[r2SCAN] Pt8CaSrB2 (No. 191): mean Bader basin volume V_Bader of Sr = 17.4 Å3, mean Bader basin volume V_Bader of Ca = 12.4 Å3, mean Bader basin volume V_Bader of Pt = 19.4 Å3, mean Bader basin volume V_Bader of B = 6.1 Å3
[r2SCAN] K14ZnGe16 (Pmn21): mean Bader basin volume V_Bader of K = 24.8 Å3, mean Bader basin volume V_Bader of Zn = 19.6 Å3, mean Bader basin volume V_Bader of Ge = 39.5 Å3
[r2SCAN] MgLa2GeO6 (No. 148): mean Bader basin volume V_Bader of La = 17.3 Å3, mean Bader basin volume V_Bader of Mg = 4.3 Å3, mean Bader basin volume V_Bader of Ge = 5.8 Å3, mean Bader basin volume V_Bader of O = 12.1 Å3
[r2SCAN] LaNiRhAl2 (P4/nmm): mean Bader basin volume V_Bader of La = 21.2 Å3, mean Bader basin volume V_Bader of Ni = 25.4 Å3, mean Bader basin volume V_Bader of Rh = 24.2 Å3, mean Bader basin volume V_Bader of Al = 10.0 Å3
[r2SCAN] PdCoCa2N (No. 123): mean Bader basin volume V_Bader of Ca = 13.1 Å3, mean Bader basin volume V_Bader of Co = 17.2 Å3, mean Bader basin volume V_Bader of Pd = 31.1 Å3, mean Bader basin volume V_Bader of N = 13.7 Å3
[r2SCAN] HfTi2 (P6/mmm): mean Bader basin volume V_Bader of Hf = 21.5 Å3, mean Bader basin volume V_Bader of Ti = 18.0 Å3
[r2SCAN] ZnAuAg3 (No. 12): mean Bader basin volume V_Bader of Ag = 16.8 Å3, mean Bader basin volume V_Bader of Au = 20.5 Å3, mean Bader basin volume V_Bader of Zn = 12.6 Å3
[r2SCAN] Ga7CdBa2 (No. 115): mean Bader basin volume V_Bader of Ba = 26.4 Å3, mean Bader basin volume V_Bader of Cd = 23.4 Å3, mean Bader basin volume V_Bader of Ga = 22.0 Å3